When Cr substituting for Nb in NbRh (P4/mmm) (1 in 16) is calculated with DFT-r2SCAN, the lattice parameter a is 2.843 Å, the lattice parameter c is 3.830 Å, the average of the 12 shortest interatomic distances from the doping site is 2.708 Å and the atomic volume change ΔΩ/Ω_0 is -0.971 %.
We ran DFT-r2SCAN on Zn substituting for Al in Ta2WAl (P4/mmm) (1 in 8) and found that its lattice parameter a is 3.327 Å, its lattice parameter c is 6.046 Å, its average of the 14 shortest interatomic distances from the doping site is 2.979 Å and its atomic volume change ΔΩ/Ω_0 is -0.310 %.
When Ti₃Ru₂Pt (P4/mmm) is calculated with DFT-r2SCAN, the lattice parameter a is 3.126 Å, the lattice parameter c is 9.098 Å, the crystallographic density D_x is 10.10 g/cc, the mean nearest-neighbor separation is 2.664 Å and the separation of the closest pair of atoms is 2.647 Å.
When niobium incorporated on the titanium sublattice in TiSi₅C₆ (R3) (site fraction 1/4) is calculated with DFT-r2SCAN, the lattice parameter a is 5.454 Å, the lattice parameter c is 15.10 Å, the average of the 4 shortest interatomic distances from the doping site is 2.073 Å and the atomic volume change ΔΩ/Ω_0 is 0.316 %.
We ran DFT-r2SCAN on cadmium incorporated on the gold sublattice in La₂Ni₄AuSb₃ (P-4m2) (site fraction 1/4) and found that its lattice parameter a is 4.451 Å, its lattice parameter c is 9.999 Å, its average of the 4 shortest interatomic distances from the doping site is 2.563 Å and its atomic volume change ΔΩ/Ω_0 is 0.299 %.
When Be26AsTe27 (F-43m) is calculated with DFT-r2SCAN, the lattice parameter a is 17.08 Å.
We ran DFT-PBEsol on Zn substituting for Cd in Sr2CdO3 (Imm2) (1 in 5) and found that its lattice parameter a is 3.590 Å, its lattice constant b is 14.62 Å, its lattice parameter c is 3.600 Å, its average of the 6 shortest interatomic distances from the doping site is 2.431 Å and its atomic volume change ΔΩ/Ω_0 is 1.488 %.
When a sheet of HfSTe is calculated with DFT-r2SCAN, the lattice parameter a is 3.779 Å, the lattice constant b is 6.579 Å and the separation of the outermost nuclei along the surface normal is 3.759 Å.
We ran DFT-r2SCAN on Ga substituting for In in AuIn2 (Fm-3m) (1 in 16) and found that its lattice parameter a is 6.549 Å, its average of the 4 shortest interatomic distances from the doping site is 2.768 Å and its atomic volume change ΔΩ/Ω_0 is -1.119 %.
We ran DFT-r2SCAN on oxygen incorporated on the nitrogen sublattice in GaAlNP (Pmc2₁) (site fraction 1/8) and found that its lattice parameter a is 3.596 Å, its lattice constant b is 6.032 Å, its lattice parameter c is 5.655 Å, its average of the 4 shortest interatomic distances from the doping site is 2.147 Å and its atomic volume change ΔΩ/Ω_0 is 1.512 %.
We ran r2SCAN+rVV10 on iodine incorporated on the tellurium sublattice (next to 3 Mo) in ordered W₀.₅Mo₀.₅Te₂ (P-6m2) (site fraction 1/16) and found that its lattice parameter a is 3.553 Å, its average of the 3 shortest interatomic distances from the doping site is 2.788 Å and its atomic volume change ΔΩ/Ω_0 is 0.206 %.
When La₂CoAl₈ (P4/mmm) is calculated with DFT-r2SCAN, the lattice parameter a is 4.331 Å and the lattice parameter c is 11.54 Å.
We ran DFT-r2SCAN on ordered ZrPdCuGa₀.₅Al₀.₅ (P-4m2) and found that its lattice parameter a is 4.454 Å and its lattice parameter c is 6.351 Å.
We ran DFT-PBEsol on a (11-20)-cut slab of Cs₂KI₃ (slab thickness ca. 10 Å, Miller indices {110} referred to the underlying cubic lattice) and found that its lattice parameter a is 9.070 Å, its lattice constant b is 12.94 Å, its mean nearest-neighbor separation is 3.572 Å and its separation of the outermost nuclei along the surface normal is 8.182 Å.
When tantalum incorporated on the yttrium sublattice in Y₂C₂Se (P-1) (site fraction 1/12) is calculated with DFT-PBEsol, the lattice parameter a is 3.897 Å, the lattice constant b is 6.632 Å, the lattice parameter c is 7.079 Å, the mean dopant–nearest-neighbour distance is 1.998 Å and the atomic volume change ΔΩ/Ω_0 is -2.780 %.
We ran DFT-r2SCAN on chromium incorporated on the molybdenum sublattice in Ti₂MoSi₂ (P4/mbm) (site fraction 1/6) and found that its lattice parameter a is 6.482 Å, its lattice parameter c is 3.482 Å, its average of the 4 shortest interatomic distances from the doping site is 2.507 Å and its atomic volume change ΔΩ/Ω_0 is -0.767 %.